DFT results

MnCo$_{4}$Zn$_{2}$ (Cmmm)
functional: r2SCAN+SOC
MAE per unit volume: 0.010 MJ/m³
anisotropy energy E$_{ani}$: 0.0011 meV per magnetic atom

VSbO$_{5}$ (C2/c), at 300 K
functional: DFT-r2SCAN
frequency at 50% cumulative lattice thermal conductivity for 100 nm grains: 84 cm⁻¹
frequency at 90% cumulative lattice thermal conductivity for 100 nm grains: 263 cm⁻¹

Y$_{2}$NiAuAl$_{4}$ (Amm2)
functional: DFT-r2SCAN
magnitude of C$_{Q}$(Au): 208 MHz
Au NQR frequency ν$_{NQR}$ (highest line): 104 MHz

Cu$_{2}$MgSiSeS$_{3}$ (Cm), hole carriers
functional: HSE06+SOC
maximum PF/τ at 300 K: 23 ×10¹⁰ W/(m K² s)
maximum PF/τ at 600 K: 54 ×10¹⁰ W/(m K² s)
maximum PF/τ at 900 K: 77 ×10¹⁰ W/(m K² s)

CsNaFeO3 (Cmcm)
functional: r2SCAN+U shifted to the HSE06 gap
α at 589 nm (direct transitions only): 8.1 per μm

Cr$_{2}$C (dichromium carbide) (Pnma)
functional: r2SCAN+SOC
MAE per unit volume: 0.083 MJ/m³
anisotropy energy E$_{ani}$: 0.0078 meV per magnetic atom

Ba$_{2}$IrO$_{5}$ (Pnma), 193Ir Mössbauer effect
functional: DFT-r2SCAN
iridium quadrupole splitting Δ: -3.28 mm/s
zz component of the Ir electric-field-gradient tensor in its principal axis system: -21.3 ×10²¹ V/m²
asymmetry parameter of the electric field gradient at Ir: 0.02

Ag$_{3}$SbSe$_{4}$ (I-42m), hole carriers
functional: HSE06+SOC
thermoelectric power (TEP) at 600 K with doping of 1e+18 per cubic centimetre: 448 uV/K
thermoelectric power (TEP) at 600 K with doping of 1e+19 per cubic centimetre: 421 uV/K
thermoelectric power (TEP) at 600 K with doping of 1e+20 per cubic centimetre: 238 uV/K
thermoelectric power (TEP) at 600 K with doping of 1e+21 per cubic centimetre: 107 uV/K

Fe$_{6}$NiRh (Cmmm)
functional: r2SCAN+SOC
m$_{orb}$(Rh) for M ∥ a: 0.058 Bohr magnetons
orbital moment of Rh for c-axis magnetisation: 0.058 Bohr magnetons

melilite-type La$_{2}$Be$_{2}$GeO$_{7}$, conduction-band electrons
functional: HSE06+SOC
thermoelectric power (TEP) at 600 K with doping of 1e+18 per cubic centimetre: -501 uV/K
thermoelectric power (TEP) at 600 K with doping of 1e+19 per cubic centimetre: -306 uV/K
thermoelectric power (TEP) at 600 K with doping of 1e+20 per cubic centimetre: -131 uV/K
thermoelectric power (TEP) at 600 K with doping of 1e+21 per cubic centimetre: -32 uV/K

Hg$_{2}$GeSiAs$_{4}$ (I-4), hole carriers
functional: HSE06+SOC
thermoelectric power (TEP) at 600 K with doping of 1e+18 per cubic centimetre: 6 uV/K
thermoelectric power (TEP) at 600 K with doping of 1e+19 per cubic centimetre: 268 uV/K
thermoelectric power (TEP) at 600 K with doping of 1e+20 per cubic centimetre: 160 uV/K
thermoelectric power (TEP) at 600 K with doping of 1e+21 per cubic centimetre: 71 uV/K

MnCoGa$_{2}$ (I4/mmm)
functional: DFT-r2SCAN
zz component of the Co electric-field-gradient tensor in its principal axis system: 7.69 ×10²¹ V/m²

Y2Co(SO4)2(TeO3)2 (P-1), at 300 K
functional: r2SCAN+U
lattice thermal conductivity (κ$_{l}$) along [100]: 2.7 W m-1 K-1
phonon thermal conductivity along b: 1.9 W m-1 K-1
κ$_{lat}$ (c axis): 1.9 W m-1 K-1

MgGeP$_{2}$(001) (I-42d)/PbS(100) (Fm-3m) heterojunction
functional: r2SCAN+rVV10 with HSE06 band edges
remark: this method missed its lab check
valence band lineup (MgGeP$_{2}$ measured from PbS): -0.01 eV
conduction band lineup (MgGeP$_{2}$ measured from PbS): 1.77 eV

Ti2Mo3Si4 (Pnma)
functional: DFT-r2SCAN
distance to the convex hull: 11 meV per atom

RTP (rubidium titanyl phosphate), O self-interstitial, in the growth that favours it most
functional: r2SCAN with HSE06 band edges
formation energy in the +3 charge state with the Fermi level at the valence band maximum: -1.09 eV
formation energy in the +2 charge state with the Fermi level at the valence band maximum: -0.76 eV
formation energy in the +1 charge state with the Fermi level at the valence band maximum: 0.46 eV

Sc$_{5}$ZrCo$_{4}$ (P4/mmm)
functional: DFT-r2SCAN
modulus of elasticity: 136 GPa
universal anisotropic index: 0.01

Ag$_{4}$CdGe$_{2}$S$_{7}$ (Cc)
functional: r2SCAN+SOC
remark: The undoped crystal's own electrons and holes change the coefficient by 10 μV/K or more up to 10¹⁸ per cm³ at 900 K, and the second set's often at heavier doping and lower temperature too. Those values hang on the gap, and on giving electrons and holes the same relaxation time. r2SCAN usually makes a gap too narrow. HSE06 gives these bands a gap of 1.85 eV
intrinsic Seebeck coefficient at 600 K: -836 uV/K

K$_{2}$Mn$_{2}$Br$_{7}$ (P-1)
functional: DFT-HSE06
max abs(m) in Mn atomic spheres: 4.24 Bohr magnetons
max abs(m) in Br atomic spheres: 0.14 Bohr magnetons

NiAuF (Cmc2$_{1}$)
functional: DFT-r2SCAN
paramagnetic Curie–Weiss temperature: 61 K

FePd13 (C2/m)
functional: r2SCAN+SOC
orbital magnetic moment of iron with spins along [0.35 0 1]: 0.057 Bohr magnetons
orbital magnetic moment of iron with spins along [−0.84 0 1]: 0.056 Bohr magnetons

MnGeO$_{3}$ (manganese metagermanate) (Pmma)
functional: r2SCAN+U
m$_{e}$* along b: 0.30 m_0
electron effective mass along a: 0.35 m_0
electron effective mass along c: 0.40 m_0

GeTe(11-20) (R3m)/RuSb$_{2}$(010) (Pnnm) heterojunction
functional: r2SCAN+rVV10 with HSE06 band edges
remark: this method missed its lab check
valence band lineup (GeTe measured from RuSb$_{2}$): 0.48 eV

Fe$_{5}$Ni$_{6}$Zn (Immm)
functional: r2SCAN+SOC
MAE per unit volume: 0.34 MJ/m³
anisotropy energy E$_{ani}$: 0.026 meV per magnetic atom
magnetic anisotropy field H$_{K}$: 0.54 T